monoclinic Fe3Pt4Ti2(001) (No. 12) (7.7 Å slab) was studied in HISS, where its magnetization M equals 1.17 Bohr magnetons per atom.
Within DFT-PBEsol, tetragonal AgCu2MnSe4 (No. 121) is found to have an electronic DOS in a window of about ±0.4 eV centered on the Fermi energy of 0.527 states/eV per atom, a near-EF spin polarization of 45.38 % and a maximum site-projected spin moment of 2.621 Bohr magnetons.
Within rev-vdW-DF2, triclinic ordered Sn0.5Ge0.5SeS (No. 1) is found to have a directional harmonic mean hole mass ⟨1/mh*⟩⁻¹ of 0.467 m_0 and a mixing enthalpy with respect to Pc GeSeS and Pc SnSeS of 0.893 meV atom⁻¹.
Within optB88-vdW, orthorhombic GeSi2Ti2V (No. 65) is found to have an electronic DOS in a window of about ±0.2 eV centered on the Fermi energy of 0.619 states/eV per atom.
rhombohedral Cl6NbRb(11-20) (No. 166) (19.2 Å slab) was studied in r2SCAN+rVV10, where its E_vac − E_CBM equals 5.33 eV.
A neutral Ca vacancy in Ca3Ru4Ga4 (I-43m) (33-atom cell, from the pure elements) was studied in SevenNet-l3i5 (machine-learned potential), where its E_form equals 2.28 eV.
Cd_{Al} in tetragonal AlBiO3 (No. 99) (site fraction 1/8) was studied in DFT-r2SCAN, where its unit cell dimension a equals 3.645 Å, its c lattice constant equals 4.635 Å, its average distance from the impurity site to the 5 nearest atoms equals 2.183 Å and its ΔV_atom/V_atom equals 4.264 %.
Within DFT-r2SCAN, neutral V_{Bi} in trigonal Bi2O6Sr (No. 162) (supercell size: 27 atoms) is found to have an average displacement of first-nearest-neighbor atoms away from the defect site of 0.010 Å and a max. displacement of host atoms of 0.922 Å.
Cd_{Sr} in tetragonal AlBaFO4Sr2 (No. 140) (site fraction 1/8) was studied in DFT-PBEsol, where its substitutional energy equals 4.41 eV.
Neutral V_{In} (site 4 of 6) in trigonal As3In6P2Sb (No. 156) (supercell size: 36 atoms) was studied in DFT-PBEsol, where its electronic DOS in a window of about ±0.4 eV centered on the Fermi energy equals 0.422 states/eV per atom.
Within DFT-r2SCAN, hexagonal AlPt5(10-10) (No. 189) (12.4 Å slab) is found to have a surface energy γ of 1.98 J m⁻².
Within DFT-PBEsol, orthorhombic AlLaLu2O6 (No. 31) is found to have an E_f of -3.23 eV atom⁻¹.
Zn_{Al} (3-fold site) in hexagonal Al5Ba2SnSr3 (No. 187) (site fraction 1/20) was studied in DFT (LDA) (remark: doubtful), where its electronic DOS in a window of about ±0.4 eV centered on the Fermi energy equals 0.432 states/eV per atom.
Within DFT-r2SCAN, monoclinic Pb2Sc (No. 11) is found to have an electronic DOS in a window of about ±0.4 eV centered on the Fermi energy of 0.575 states/eV per atom, a shear modulus (VRH average) of 26.21 GPa, a VRH Young's modulus of 68.38 GPa, a VRH Poisson's ratio of 0.304, an isotropic aggregate VP of 3.094 km/s and a S-wave velocity of the polycrystalline material of 1.641 km/s.
Within HSE06+D3(BJ), S_{O} in monoclinic AgCNO (No. 11) (site fraction 1/8) is found to have a calculated widest gap in the density of states around EF of 2.691 eV and a calculated gap between the highest occupied and lowest unoccupied levels of 2.691 eV.
The (100) surface of LaPdZnGa2 (I-4m2) (6.5 Å film) was studied in r2SCAN+SOC, where its WF equals 3.67 eV.